DFT results

With r2SCAN, we obtain for a free-standing (001) slab, 1.11 nm thick, of NiSi [Pnma] (atomic layers: 16, termination: Si on Ni (both surfaces), as-cut outer layer spacing: 0.59 Å, adsorbate: F (ordered, top surface), coverage: 5.9 atoms/nm², temperature: 300 K, current direction: [100]) (remark: not checked against measurements) a Sharvin conductance per width G_Sh/W at a Fermi-level offset of -0.2 eV of 5.45 G₀/nm, a Sharvin conductance per width G_Sh/W at a Fermi-level offset of -0.1 eV of 6.07 G₀/nm, a Sharvin conductance per width G_Sh/W at a Fermi-level offset of +0.1 eV of 6.80 G₀/nm and a Sharvin conductance per width G_Sh/W at a Fermi-level offset of +0.2 eV of 6.60 G₀/nm.
Calculations on a free-standing 4.12 nm thick (001) film of NbAs [I41md] (28 atomic layers, unlike faces with the top one Nb-terminated, 300 K, current along the more conductive in-plane <100> axis) with r2SCAN (remark: not checked against measurements; magnetic here, unlike the bulk, perhaps spuriously; very sensitive to the Fermi level) yield a Sharvin conductance per width G_Sh/W at a Fermi-level offset of -0.2 eV of 12.9 G₀/nm, a Sharvin conductance per width G_Sh/W at a Fermi-level offset of -0.1 eV of 10.1 G₀/nm, a Sharvin conductance per width G_Sh/W at a Fermi-level offset of +0.1 eV of 6.82 G₀/nm and a Sharvin conductance per width G_Sh/W at a Fermi-level offset of +0.2 eV of 7.93 G₀/nm.
Calculations on a free-standing (001) slab, 0.79 nm thick, of W2N [I41/amd] (12 atomic layers, both faces W-terminated and cut 0.14 Å above the next N layer, T = 300 K, current along the less conductive in-plane <100> axis) with PBEsol + non-self-consistent spin-orbit coupling on rescaled r2SCAN geometries (remark: not checked against measurements) yield a Sharvin conductance per width G_Sh/W at a Fermi-level offset of -0.2 eV of 5.76 G₀/nm, a Sharvin conductance per width G_Sh/W at a Fermi-level offset of -0.1 eV of 5.53 G₀/nm, a Sharvin conductance per width G_Sh/W at a Fermi-level offset of +0.1 eV of 4.29 G₀/nm and a Sharvin conductance per width G_Sh/W at a Fermi-level offset of +0.2 eV of 4.54 G₀/nm.
With PBEsol on rescaled r2SCAN geometries, we obtain for a free-standing (11-20) slab, 0.65 nm thick, of MoP [P-6m2] (4 atomic layers thick, top surface covered by an ordered chlorine overlayer at 5.6 atoms nm⁻², T = 300 K, current ∥ [1-100]) (remark: not checked against measurements; functionals differ widely on its moments; the adsorbed atoms are so close that they probably repel and overlap) a Sharvin conductance per width G_Sh/W at a Fermi-level offset of -0.2 eV of 2.09 G₀/nm, a Sharvin conductance per width G_Sh/W at a Fermi-level offset of -0.1 eV of 2.82 G₀/nm, a Sharvin conductance per width G_Sh/W at a Fermi-level offset of +0.1 eV of 2.90 G₀/nm and a Sharvin conductance per width G_Sh/W at a Fermi-level offset of +0.2 eV of 4.29 G₀/nm.
With RPBE on rescaled r2SCAN geometries, we obtain for a free-standing 0.84 nm thick (11-20) film of Pd2Al3 [P-3m1] (4 atomic layers, 300 K, current along [1-100]) (remark: not checked against measurements) a Sharvin conductance per width G_Sh/W at a Fermi-level offset of -0.2 eV of 6.84 G₀/nm, a Sharvin conductance per width G_Sh/W at a Fermi-level offset of -0.1 eV of 6.64 G₀/nm, a Sharvin conductance per width G_Sh/W at a Fermi-level offset of +0.1 eV of 6.75 G₀/nm and a Sharvin conductance per width G_Sh/W at a Fermi-level offset of +0.2 eV of 6.73 G₀/nm.
With r2SCAN, we obtain for a free-standing (10-11) slab, 0.78 nm thick, of TaSi2 [P6222] (20-layer slab, Si-terminated on both sides, outermost Si–Si interlayer spacing 0.67 Å before relaxation, transport along [1-210] at 300 K) (remark: not checked against measurements) a Sharvin conductance per unit width of 2.06 G₀/nm, a specific ballistic conductance G_b/A of 0.205 ×10¹⁵ S/m², a (G_bal/A)/(G_bal/A)_bulk of 0.550 and a conductivity relative to bulk at the same constant relaxation time of 0.235.
Calculations on a free-standing (010) slab, 0.93 nm thick, of RhSi [Pnma] (number of atomic layers: 6, T: 300 K, transport axis: [001]) with PBEsol on rescaled r2SCAN geometries (remark: not checked against measurements) yield a Sharvin conductance per width G_Sh/W at a Fermi-level offset of -0.2 eV of 2.79 G₀/nm, a Sharvin conductance per width G_Sh/W at a Fermi-level offset of -0.1 eV of 2.53 G₀/nm, a Sharvin conductance per width G_Sh/W at a Fermi-level offset of +0.1 eV of 2.28 G₀/nm and a Sharvin conductance per width G_Sh/W at a Fermi-level offset of +0.2 eV of 2.56 G₀/nm.
With PBEsol on rescaled r2SCAN geometries, we obtain for a free-standing 1.23 nm thick (001) film of PdSi [Pnma] (16 atomic layers, both faces Si-terminated and cut 0.73 Å above the next Pd layer, 300 K, current along [100]) (remark: not checked against measurements) a Sharvin conductance per unit width of 6.26 G₀/nm, a specific ballistic conductance G_b/A of 0.398 ×10¹⁵ S/m², a (G_bal/A)/(G_bal/A)_bulk of 0.658 and a conductivity relative to bulk at the same constant relaxation time of 0.399.
With PBEsol + non-self-consistent spin-orbit coupling on rescaled r2SCAN geometries, we obtain for a free-standing (110) slab, 1.7 nm thick, of AuAl2 [Fm-3m] (number of atomic layers: 8, T: 300 K, transport axis: [001]) (remark: not checked against measurements) a Sharvin conductance per unit width of 11.2 G₀/nm, a specific ballistic conductance G_b/A of 0.511 ×10¹⁵ S/m², a (G_bal/A)/(G_bal/A)_bulk of 0.772 and a conductivity relative to bulk at the same constant relaxation time of 0.457.
With PBEsol on rescaled r2SCAN geometries, we obtain for a free-standing (111) slab, 1.14 nm thick, of TaN [Fm-3m] (9 atomic layers, Ta-terminated on both sides, T = 300 K, transport along [10-1]) (remark: not checked against measurements) a Sharvin conductance per width G_Sh/W at a Fermi-level offset of -0.2 eV of 12.9 G₀/nm, a Sharvin conductance per width G_Sh/W at a Fermi-level offset of -0.1 eV of 14.1 G₀/nm, a Sharvin conductance per width G_Sh/W at a Fermi-level offset of +0.1 eV of 14.3 G₀/nm and a Sharvin conductance per width G_Sh/W at a Fermi-level offset of +0.2 eV of 14.8 G₀/nm.
Calculations on a free-standing (111) slab, 1.24 nm thick, of TiSi2 [Fddd] (a < b < c setting, 20 atomic layers, Si-terminated on both faces with the cut 0.28 Å above the next Si layer, ordered Cl adlayer of 4.4 atoms/nm² on the top face, 300 K, current along [1-10]) with r2SCAN (remark: not checked against measurements) yield a Sharvin conductance per unit width of 6.73 G₀/nm, a specific ballistic conductance G_b/A of 0.420 ×10¹⁵ S/m², a (G_bal/A)/(G_bal/A)_bulk of 0.676 and a conductivity relative to bulk at the same constant relaxation time of 0.296.
With PBEsol + non-self-consistent spin-orbit coupling on rescaled r2SCAN geometries, we obtain for a free-standing (112) slab, 1.09 nm thick, of NbP [I41md] ([11-1] transport at 300 K, asymmetrically terminated film of 10 atomic planes, Nb-terminated top side decorated with ordered F adatoms at an areal density of 3.4 nm⁻²) (remark: not checked against measurements; functionals differ widely on its moments) a Sharvin conductance per width G_Sh/W at a Fermi-level offset of -0.2 eV of 1.84 G₀/nm, a Sharvin conductance per width G_Sh/W at a Fermi-level offset of -0.1 eV of 2.12 G₀/nm, a Sharvin conductance per width G_Sh/W at a Fermi-level offset of +0.1 eV of 2.49 G₀/nm and a Sharvin conductance per width G_Sh/W at a Fermi-level offset of +0.2 eV of 2.53 G₀/nm.
With PBEsol on rescaled r2SCAN geometries, we obtain for a free-standing 3.12 nm thick (001) film of WSi2 [I4/mmm] (24 atomic layers, both faces Si-terminated and cut 1.29 Å above the next W layer, 300 K, current along [010]) (remark: not checked against measurements) a Sharvin conductance per unit width of 8.69 G₀/nm, a specific ballistic conductance G_b/A of 0.216 ×10¹⁵ S/m², a (G_bal/A)/(G_bal/A)_bulk of 1.59 and a conductivity relative to bulk at the same constant relaxation time of 1.22.
Calculations on a free-standing (010) slab, 2.48 nm thick, of ZrSi2 [Cmcm] ([001] transport at 300 K, 16 atomic layers, two Si-terminated surfaces with an as-cut outer Si–Zr interlayer distance of 2.14 Å) with RPBE on rescaled r2SCAN geometries (remark: not checked against measurements) yield a Sharvin conductance per unit width of 13.9 G₀/nm, a specific ballistic conductance G_b/A of 0.431 ×10¹⁵ S/m², a (G_bal/A)/(G_bal/A)_bulk of 1.13 and a conductivity relative to bulk at the same constant relaxation time of 1.00.
Calculations on a free-standing (110) slab, 2.39 nm thick, of ScAl [Pm-3m] (number of atomic layers: 10, T: 300 K, transport axis: [1-10]) with PBEsol on rescaled r2SCAN geometries (remark: not checked against measurements) yield a Sharvin conductance per width G_Sh/W at a Fermi-level offset of -0.2 eV of 11.8 G₀/nm, a Sharvin conductance per width G_Sh/W at a Fermi-level offset of -0.1 eV of 11.1 G₀/nm, a Sharvin conductance per width G_Sh/W at a Fermi-level offset of +0.1 eV of 11.6 G₀/nm and a Sharvin conductance per width G_Sh/W at a Fermi-level offset of +0.2 eV of 12.4 G₀/nm.
Calculations on a free-standing (001) slab, 1.29 nm thick, of Pt2Si [I4/mmm] (9 atomic layers, Si-terminated on both sides, T = 300 K, transport along [110]) with PBEsol + non-self-consistent spin-orbit coupling on rescaled r2SCAN geometries (remark: not checked against measurements) yield a Sharvin conductance per width G_Sh/W at a Fermi-level offset of -0.2 eV of 7.33 G₀/nm, a Sharvin conductance per width G_Sh/W at a Fermi-level offset of -0.1 eV of 6.89 G₀/nm, a Sharvin conductance per width G_Sh/W at a Fermi-level offset of +0.1 eV of 6.55 G₀/nm and a Sharvin conductance per width G_Sh/W at a Fermi-level offset of +0.2 eV of 6.75 G₀/nm.
Calculations on a free-standing 2.23 nm thick (100) film of TaC [Fm-3m] (10 atomic layers, 300 K, current along [011]) with r2SCAN (remark: not checked against measurements) yield a Sharvin conductance per unit width of 29.1 G₀/nm, a specific ballistic conductance G_b/A of 1.01 ×10¹⁵ S/m², a (G_bal/A)/(G_bal/A)_bulk of 0.940 and a conductivity relative to bulk at the same constant relaxation time of 0.866.
Calculations on a free-standing 1.17 nm thick (001) film of TaAs [I41md] (8 atomic layers, unlike faces with the top one Ta-terminated, with 8.4 F atoms/nm² adsorbed in an ordered layer on the top face, 300 K, current along the more conductive in-plane <100> axis) with PBEsol + non-self-consistent spin-orbit coupling on rescaled r2SCAN geometries (remark: not checked against measurements) yield a Sharvin conductance per width G_Sh/W at a Fermi-level offset of -0.2 eV of 6.10 G₀/nm, a Sharvin conductance per width G_Sh/W at a Fermi-level offset of -0.1 eV of 6.67 G₀/nm, a Sharvin conductance per width G_Sh/W at a Fermi-level offset of +0.1 eV of 4.84 G₀/nm and a Sharvin conductance per width G_Sh/W at a Fermi-level offset of +0.2 eV of 4.32 G₀/nm.
Calculations on a free-standing 0.78 nm thick (111) film of OsAl [Pm-3m] (9 atomic layers, both faces Al-terminated, 300 K, current along [1-21]) with RPBE on rescaled r2SCAN geometries (remark: not checked against measurements) yield a Sharvin conductance per width G_Sh/W at a Fermi-level offset of -0.2 eV of 8.44 G₀/nm, a Sharvin conductance per width G_Sh/W at a Fermi-level offset of -0.1 eV of 6.87 G₀/nm, a Sharvin conductance per width G_Sh/W at a Fermi-level offset of +0.1 eV of 7.75 G₀/nm and a Sharvin conductance per width G_Sh/W at a Fermi-level offset of +0.2 eV of 7.26 G₀/nm.
With r2SCAN, we obtain for a free-standing 1.91 nm thick (100) film of OsSi [Pm-3m] (13 atomic layers, both faces Si-terminated, 300 K, current along [011]) (remark: not checked against measurements; magnetic here, unlike the bulk, perhaps spuriously; functionals differ widely on its moments; another spin state competes) a Sharvin conductance per unit width of 12.9 G₀/nm, a specific ballistic conductance G_b/A of 0.521 ×10¹⁵ S/m², a (G_bal/A)/(G_bal/A)_bulk of 1.14, a conductivity relative to bulk at the same constant relaxation time of 0.695 and a percentage of ballistic conductance from the spin channel that dominates transport of 50 %.
With PBEsol on rescaled r2SCAN geometries, we obtain for a free-standing (110) slab, 4.94 nm thick, of W [Im-3m] (number of atomic layers: 22, T: 300 K, transport axis: [1-1-1]) (remark: not checked against measurements) a Sharvin conductance per unit width of 62.3 G₀/nm, a specific ballistic conductance G_b/A of 0.983 ×10¹⁵ S/m², a (G_bal/A)/(G_bal/A)_bulk of 1.03 and a conductivity relative to bulk at the same constant relaxation time of 0.933.
With PBEsol on rescaled r2SCAN geometries, we obtain for a free-standing (10-11) slab, 0.41 nm thick, of VSi2 [P6222] (9-layer slab, Si-terminated on both sides, outermost Si–Si interlayer spacing 0.60 Å before relaxation, transport along [1-210] at 300 K) (remark: not checked against measurements; very sensitive to the Fermi level) a Sharvin conductance per width G_Sh/W at a Fermi-level offset of -0.2 eV of 2.23 G₀/nm, a Sharvin conductance per width G_Sh/W at a Fermi-level offset of -0.1 eV of 2.17 G₀/nm, a Sharvin conductance per width G_Sh/W at a Fermi-level offset of +0.1 eV of 1.99 G₀/nm and a Sharvin conductance per width G_Sh/W at a Fermi-level offset of +0.2 eV of 2.24 G₀/nm.
With RPBE on rescaled r2SCAN geometries, we obtain for a free-standing (001) slab, 0.89 nm thick, of Cu3Al [Pmmn] (a shorter than b, 8 atomic layers, Al/Cu-terminated on both faces, cut 0.77 Å above the next Cu layer, 300 K, current along [100]) (remark: not checked against measurements) a Sharvin conductance per unit width of 9.06 G₀/nm, a specific ballistic conductance G_b/A of 0.767 ×10¹⁵ S/m², a (G_bal/A)/(G_bal/A)_bulk of 0.757 and a conductivity relative to bulk at the same constant relaxation time of 0.710.
Calculations on a free-standing 0.67 nm thick (101) film of Os2Al3 [I4/mmm] (11 atomic layers, both faces Al-terminated and cut 0.59 Å above the next Al layer, 300 K, current along [010]) with PBEsol + non-self-consistent spin-orbit coupling on rescaled r2SCAN geometries (remark: not checked against measurements) yield a Sharvin conductance per width G_Sh/W at a Fermi-level offset of -0.2 eV of 3.96 G₀/nm, a Sharvin conductance per width G_Sh/W at a Fermi-level offset of -0.1 eV of 5.05 G₀/nm, a Sharvin conductance per width G_Sh/W at a Fermi-level offset of +0.1 eV of 4.23 G₀/nm and a Sharvin conductance per width G_Sh/W at a Fermi-level offset of +0.2 eV of 4.06 G₀/nm.
Calculations on a free-standing (101) slab, 0.78 nm thick, of Ta2Si [I4/mcm] ([010] transport at 300 K, 12 atomic layers, two Ta-terminated surfaces with an as-cut outer Ta–Si interlayer distance of 0.34 Å) with PBEsol + non-self-consistent spin-orbit coupling on rescaled r2SCAN geometries (remark: not checked against measurements) yield a Sharvin conductance per unit width of 2.89 G₀/nm, a specific ballistic conductance G_b/A of 0.287 ×10¹⁵ S/m², a (G_bal/A)/(G_bal/A)_bulk of 1.12 and a conductivity relative to bulk at the same constant relaxation time of 0.568.
Calculations on a free-standing (112) slab, 0.47 nm thick, of Al3Hf [I4/mmm] (D0₂₂ structure, 2 atomic layers, 300 K, current along [11-1]) with PBEsol + non-self-consistent spin-orbit coupling on rescaled r2SCAN geometries (remark: not checked against measurements) yield a Sharvin conductance per width G_Sh/W at a Fermi-level offset of -0.2 eV of 2.88 G₀/nm, a Sharvin conductance per width G_Sh/W at a Fermi-level offset of -0.1 eV of 2.38 G₀/nm, a Sharvin conductance per width G_Sh/W at a Fermi-level offset of +0.1 eV of 2.49 G₀/nm and a Sharvin conductance per width G_Sh/W at a Fermi-level offset of +0.2 eV of 2.67 G₀/nm.
With PBEsol + non-self-consistent spin-orbit coupling on rescaled r2SCAN geometries, we obtain for a free-standing (0001) slab, 0.71 nm thick, of WC [P-6m2] (5 atomic layers thick, W-terminated top and bottom, top side covered with 6.8 ordered H adatoms per nm², current in the [1-100] direction at 300 K) (remark: not checked against measurements) a Sharvin conductance per width G_Sh/W at a Fermi-level offset of -0.2 eV of 5.98 G₀/nm, a Sharvin conductance per width G_Sh/W at a Fermi-level offset of -0.1 eV of 6.20 G₀/nm, a Sharvin conductance per width G_Sh/W at a Fermi-level offset of +0.1 eV of 5.97 G₀/nm and a Sharvin conductance per width G_Sh/W at a Fermi-level offset of +0.2 eV of 5.91 G₀/nm.
Calculations on a free-standing (10-10) slab, 1.19 nm thick, of Re [P63/mmc] (10 atomic layers thick, both Re surface layers 0.80 Å above the subsurface layer as cut, current in the [0001] direction at 300 K) with PBEsol + non-self-consistent spin-orbit coupling on rescaled r2SCAN geometries (remark: not checked against measurements) yield a Sharvin conductance per width G_Sh/W at a Fermi-level offset of -0.2 eV of 13.4 G₀/nm, a Sharvin conductance per width G_Sh/W at a Fermi-level offset of -0.1 eV of 13.2 G₀/nm, a Sharvin conductance per width G_Sh/W at a Fermi-level offset of +0.1 eV of 12.3 G₀/nm and a Sharvin conductance per width G_Sh/W at a Fermi-level offset of +0.2 eV of 11.4 G₀/nm.
Calculations on a free-standing (001) slab, 1.14 nm thick, of TaP [I41md] (8 atomic planes, different top and bottom terminations (top: Ta), ordered array of 9 H adatoms per nm² on the upper surface, at 300 K, current flow in the better-conducting in-plane ⟨100⟩ direction) with PBEsol on rescaled r2SCAN geometries (remark: not checked against measurements) yield a Sharvin conductance per unit width of 6.98 G₀/nm, a specific ballistic conductance G_b/A of 0.477 ×10¹⁵ S/m², a (G_bal/A)/(G_bal/A)_bulk of 9.36 and a conductivity relative to bulk at the same constant relaxation time of 6.88.
With r2SCAN, we obtain for a free-standing (100) slab, 1.18 nm thick, of Mo3Al [Pm-3n] (9 atomic layers thick, Al/Mo-terminated on both sides, at 300 K, current parallel to the better-conducting in-plane <100> axis) (remark: not checked against measurements) a Sharvin conductance per unit width of 12.4 G₀/nm, a specific ballistic conductance G_b/A of 0.815 ×10¹⁵ S/m², a (G_bal/A)/(G_bal/A)_bulk of 1.42 and a conductivity relative to bulk at the same constant relaxation time of 1.34.
With r2SCAN, we obtain for a free-standing (111) slab, 3.11 nm thick, of Ir [Fm-3m] (14 atomic layers thick, top surface covered by an ordered nitrogen overlayer at 7.8 atoms nm⁻², T = 300 K, current ∥ [10-1]) (remark: not checked against measurements; the adsorbed layer is unstable against desorbing as molecules) a Sharvin conductance per unit width of 59.2 G₀/nm, a specific ballistic conductance G_b/A of 1.47 ×10¹⁵ S/m², a (G_bal/A)/(G_bal/A)_bulk of 0.734, a conductivity relative to bulk at the same constant relaxation time of 0.539 and a ballistic conductance normalised by that of the bare film for the same transport direction of 0.839.
Calculations on a free-standing (100) slab, 0.45 nm thick, of HfN [Fm-3m] (number of atomic layers: 2, T: 300 K, transport axis: [011]) with PBEsol + non-self-consistent spin-orbit coupling on rescaled r2SCAN geometries (remark: not checked against measurements) yield a Sharvin conductance per unit width of 7.75 G₀/nm, a specific ballistic conductance G_b/A of 1.34 ×10¹⁵ S/m², a (G_bal/A)/(G_bal/A)_bulk of 1.17 and a conductivity relative to bulk at the same constant relaxation time of 0.851.